r2SCAN run on low-density amorphous InGaZnO4 (4.75 g/cm³), In atom (bonded to 4 O; to 5 O without the defect; 2.59 Å from the defect) at an O vacancy holding two H (charge +2; as one H on metal and a hydroxyl; the missing O was bonded to 2 In, 1 Ga and 1 Zn; nearest metals Zn at 2.0 Å, Ga at 2.1 Å, In at 2.6 Å, In at 2.7 Å and Ga at 3.3 Å) (remark: such values missed their lab check, which had only other elements; a learned potential made the glass) finished: indium-115 quadrupolar coupling C_Q = 395 MHz, EFG tensor asymmetry = 0.51
DD-r2SCAN run on low quartz (silica), Se-for-O substitution (SeO), M_tot = 1 μ_B at q = -1, M_tot = 0 μ_B at q = -2, metastable state at q = -2 (remark: one charge is never the lowest (negative U); it has rearranged away from the named sites; such values missed their lab check) finished: vertical absorption energy for exciting an electron from the defect at charge -2 to the conduction band = 4.33 eV, vertical transition energy for radiative hole capture, initial charge state -2 = 6.25 eV
B3LYP-D4/C-PCM run on the second intermediate in the aqueous cleavage of the Si-O bond of SiH2(OSiH3)-OSiH3 (a cluster model of hydrogen silsesquioxane) by HF with H3O⁺, 3 further explicit waters, etchant at 1 mol/L, its parts already together, associative path; at this point: adduct finished: r(Si–O_leaving) = 1.660 Å, Si-F bond length (entering group) = 1.659 Å, angle θ between the newly formed bond and the bond to the leaving group (LG) = 100 deg
ωB97M-V//ωB97X-D3(BJ) run on gas-phase dissociation SiMeI⁻ → SiI + CH3⁻ (remark: not checked against measurements) finished: dissociation energy at 0 K = 4.15 eV
transition-state theory on rev-vdW-DF2//r2SCAN+rVV10 run on Si(100)-(2×1), with one H on each dimer atom, reaction Ru(chd)(CO)3 → Ru(chd)(CO)2* + CO (Ru(chd)(CO)3 = tricarbonyl(1,3-cyclohexadiene)ruthenium), 1.18 nm² cell, gas at 10 Pa (remark: not checked against measurements) finished: 250 °C desorption rate constant of the gaseous product, as log10(k/s⁻¹) = 13.0
r2SCAN+rVV10 run on coherent epitaxial V film on Ti(0001) finished: smaller principal misfit strain relative to its own bcc (110) plane (tensile positive) = -1.6 %, larger principal misfit strain relative to its own bcc (110) (tensile positive) = 20.5 %, film strain from lattice misfit, fcc (111) at the same volume per atom as the unstrained state (positive for tension) = 10.5 %
ωB97X-D3(BJ) run on gaseous IrH2Cl2, name: dichlorodihydridoiridium finished: distance from central Ir to ligand H = 1.522 Å, distance from central Ir to ligand Cl = 2.223 Å, angle subtended at Ir by two Cl atoms = 171 deg, ∠Cl–Ir–H = 93 deg, angle subtended at Ir by two H atoms = 76 deg
transition-state theory on r2SCAN+rVV10 run on fluorosilicate glass (SiOF) with 7% F (modelled as Si36F8O68), one H2O molecule, at one cell's bottleneck, in a ring of 10 Si and 10 O atoms, centred 2.37 Å from the nearest atom of the undisturbed glass, closest contact H to F 1.80 Å (remark: not checked against measurements; the glass is a bond-switching model; uncertain by an order of magnitude or more; a real film may be far more permeable) finished: log_10 of the 200 °C dilute-gas permeability through that cell, expressed in mol s⁻¹ m⁻¹ Pa⁻¹ = -13.0, log_10 of the 400 °C dilute-gas permeability through that cell, expressed in mol s⁻¹ m⁻¹ Pa⁻¹ = -13.3, log_10 of the 900 °C dilute-gas permeability through that cell, expressed in mol s⁻¹ m⁻¹ Pa⁻¹ = -13.4